With scalar-relativistic ωB97M-V, we obtain for an isolated pair of neutral Lu and Re atoms (lowest electronic state found, relative to the separate atoms) (remark: not checked against measurements; lacks spin-orbit coupling, which matters here) an interaction energy (1.8 Å apart) of 3.802 eV, an interaction energy (2 Å apart) of 0.535 eV and an interaction energy (2.2 Å apart) of -0.766 eV.

Calculations on the band of the symmetric Si-C stretch of CH3 bonded to Si (mixed with the symmetric Si-O stretch of O bonded to two Si; one mode per cell) at the reacting site after the step O-H* + SiMe3(NMe2) → O-SiMe3* + HNMe2 on OH-functionalized Si(111) surface with one group bonded to each top-layer Si (computational cell 1.2 nm² in area) with r2SCAN+rVV10 (remark: an idealized termination; the product may have lower forms) yield a mean length of the stretching bonds of 1.863 Å, a Cartesian force constant between the bond's two atoms (along the bond) of 15.0 eV/Å² and a share of the named motion in the band of 74 %.

With r2SCAN+rVV10, we obtain for the reaction O-Ta(NMe2)4* + H2O + H2O → O-Ta(NMe2)3(OH)* + HNMe2 + H2O (co-reactant's ligand exchange; following O-H* + Ta(NMe2)5 → O-Ta(NMe2)4* + HNMe2; the grafted Ta is bonded to one O of the surface) on α-cristobalite SiO2(101) at a hydroxyl coverage of 4.9 nm⁻² (one OH per silanol Si) (simulation box cross-sectional area: 1.63 nm2) a highest occupied level of the slab (before the step, relative to vacuum) of -5.08 eV, a lowest unoccupied level of the slab (before the step, relative to vacuum) of -1.26 eV and a change in the cell's outward dipole (at the transition state, from the surface before the step) of 0.07 e Å.

Calculations on the reaction Si(CH3)2(OCH(CH2N(CH3)2)(CH3))* → dmap* + Si(CH3)2* on Ni(111) (dmap: 1-dimethylamino-2-propoxide) with harmonic transition-state theory on optB88-vdW//rev-vdW-DF2 (remark: the same calculation in rev-vdW-DF2 missed its lab check on barriers) yield a log10 of the forward rate constant in s⁻¹ (200 °C) of 4.9, a log10 of the forward rate constant in s⁻¹ (300 °C) of 6.3, a log10 of the forward rate constant in s⁻¹ (400 °C) of 7.4 and a log10 of the backward rate constant in s⁻¹ (300 °C, per site at unit coverages) of 7.0.

With ωB97M-V/SMD//B3LYP-D4 with no outer waters, we obtain for [TaO(C6H5O3)(OH)3]⁻ in aqueous solution (distorted octahedral, singlet, ligand bound by 1 carbonyl O and 1 phenolic O; ligand, in any protonation state: maltolate) an intrinsic atomic orbital charge on Ta of 1.87 e, an intrinsic atomic orbital charge on the maltolate ligand of -0.47 e, a mean intrinsic atomic orbital charge per hydroxide ligand of -0.51 e, an intrinsic atomic orbital charge on the oxo ligand of -0.87 e and an intrinsic atomic orbital charge on the most positive H of 0.391 e.

Calculations on the O atom (of those within 4 Å) whose 1s level changes most at an O vacancy (charge 0) in amorphous In-Ga-Zn-O (In:Ga:Zn = 3:1:1) with r2SCAN with a full core hole (remark: such values missed their lab check; a learned potential made the glass; some sites may ionize in a larger cell; some sites aren't minima in HSE06; some sites include a lasting rearrangement of the glass) yield an onset of the O K-edge absorption (where the cross-section reaches 0.25 Mb, with 1 eV broadening, calibrated to ZnO's measured peak, mean over 31 sites) of 531.54 eV, an onset of the O K-edge absorption (where the cross-section reaches 0.25 Mb, with 1 eV broadening, calibrated to ZnO's measured peak, lowest of 31 sites) of 529.81 eV, an onset of the O K-edge absorption (where the cross-section reaches 0.25 Mb, with 1 eV broadening, calibrated to ZnO's measured peak, highest of 31 sites) of 532.52 eV, a scatter (1σ) of the onset of the O K-edge absorption (over 31 sites) of 0.64 eV, an onset of the O K-edge absorption (where the cross-section reaches 0.25 Mb, with 1 eV broadening, calibrated to ZnO's measured peak, mean over the 3 sites where it's bonded to 2 In and 1 Ga) of 531.54 eV and an onset of the O K-edge absorption (where the cross-section reaches 0.25 Mb, with 1 eV broadening, calibrated to ZnO's measured peak, mean over the 3 sites where it's bonded to 2 In, 1 Ga and 1 Zn) of 531.84 eV.

With HSE06 ΔSCF on r2SCAN+rVV10 geometries, we obtain for an N atom (bonded to 2 H and C, and to Al of the surface) of intact adsorbed MeNH2 on pristine α-Al2O3(0001) (coverage 0.73 × 10¹⁴ cm⁻²) a core-level N 1s binding energy (from the vacuum level of the adsorbate-free surface, calibrated to one measured line) of 406.81 eV.

With ωB97M-V//ωB97X-D3(BJ), we obtain for the gas-phase protolysis TaH2(NH2)Cp2 + NH3 → TaH(NH2)2Cp2 + H2 (remark: this method missed its lab check on transition metals' reaction enthalpies) a reaction enthalpy at 298 K of 17.5 kJ/mol, a Gibbs energy of reaction at 100 °C and 1 bar of 29.0 kJ/mol, a Gibbs energy of reaction at 200 °C and 1 bar of 31.4 kJ/mol, a Gibbs energy of reaction at 300 °C and 1 bar of 33.5 kJ/mol and a Gibbs energy of reaction at 400 °C and 1 bar of 35.2 kJ/mol.

With r2SCAN+rVV10, we obtain for Mg substituting for Hf at the 180° domain wall on (010) in ferroelectric orthorhombic (Pca2_1) HfO2 (tetragonal mode in phase across the wall, in-register polar layers, -2 charge state, defect position (0, 0, 0) in nonpolar parent cell units, one defect every 53 Å² of wall) a shortest bond of Mg (at its best place at the wall) of 2.04 Å, a Bader charge of Mg (at its best place at the wall) of 1.78 e, a shortest bond of Mg (in its preferred domain) of 2.04 Å and a Bader charge of Mg (in its preferred domain) of 1.78 e.

Calculations on Tc on Ga's site in beta-Ga2O3 (C2/m) (charge +2, spin 1, on the Ga site with 6 O at a mean 2.00 Å, about C1 symmetry, nucleus: O with 2 Ga at 1.87 to 2.02 Å and 1 Tc at 1.95 Å, 1.95 Å from the atom with the most spin) with hybrid DFT (HSE06) yield an isotropic ¹⁷O hyperfine coupling a of -5.73 MHz, an axial ¹⁷O hyperfine coupling b (A∥ = a + 2b) of -6.89 MHz, a quadrupole coupling eQVzz/h of ¹⁷O of 4.78 MHz, a field-gradient asymmetry η of 0.52, a net spin on the atom (in its Voronoi cell) of 0.135 electrons and a net s spin on the atom (in its PAW sphere) of 0.002 electrons.

With r2SCAN+rVV10, we obtain for the reaction Mg (adatom) + Al (top layer) → Mg (top layer) + Al (adatom) (incorporation of an adatom) on unpassivated clean AlAs(110) surface (slab model with a 1.36 nm² lateral cell) a mean length of the Mg atom's bonds to the host (as an adatom) of 2.76 Å and a mean length of the Mg atom's bonds to the host (in the top layer) of 2.57 Å.

Calculations on a Ga atom (bonded to 5 O; 2.38 Å from the defect) at interstitial H (charge +1; as a hydroxyl; nearest metals Ga at 2.4 Å, Ga at 2.5 Å, Zn at 2.5 Å, Ga at 2.6 Å and Ga at 3.4 Å) in amorphous gallium zinc oxide with an atomic Ga:Zn ratio of 2:1 with DFT (r2SCAN) (remark: such values missed their lab check; a learned potential made the glass; includes a lasting rearrangement of the glass) yield a quadrupole coupling C_Q of ⁷¹Ga of 11.7 MHz and a field-gradient asymmetry η of 0.85.

With hybrid DFT (HSE06), we obtain for Zn on Al's site in Al4Sb3As (P-43m) (an ordered alloy, with the pure elements as reservoirs) (remark: not checked against measurements) a formation energy with Fermi level in mid gap of 0.48 eV, a most stable charge with Fermi level in mid gap of -1 e, a formation energy with Fermi level at valence band top (charge 0) of 0.94 eV and a formation energy with Fermi level at valence band top (charge -1) of 1.19 eV.

Calculations on B_Ta substitutional defect in amorphous Cu50Ta50 (mean value over the sites sampled) with PBEsol on r2SCAN geometries (remark: the same calculation in r2SCAN missed its lab check; a learned potential made the glass; other atoms move most in some hops; some hops don't start from their lowest state; some hops differ from the host atom's; only 1 site gave a value; sites were chosen for an easy hop of the host's atom) yield an activation energy of the vacancy hop relative to Ta's own (barrier difference less binding) of 0.60 eV.

Calculations on outward diffusion of B at the TiN(100) surface (B_sub → B_ads at 1.4 atoms nm⁻², minimum-energy sites, subsurface site taken within the first 2.15 Å) with BEEF-vdW on rescaled rev-vdW-DF2 geometries (remark: not checked against measurements; magnetic, but relaxed without spin; the highest saddle may be that of a move along the surface; the saddle leads to a state with a displaced host atom) yield an overall barrier (without zero-point energy) of 0.39 eV.

With DFT (r2SCAN), we obtain for O2 Zr1 (P21/c, No. 14) (baddeleyite, a < b < c, β = 99°, uniaxial tensile stress along [001]) a true tensile stress (at 8.1% tensile strain) of 15.7 GPa.